Computed values

Compound; Space group; Theory; Remark; Enthalpy of mixing ΔH_mix with respect to pure R-3 germanium and R-3 silicon [meV/atom]
ordered Si0.875Ge0.125; #146; MACE-MPA-0 (machine-learned potential); doubtful; 7.764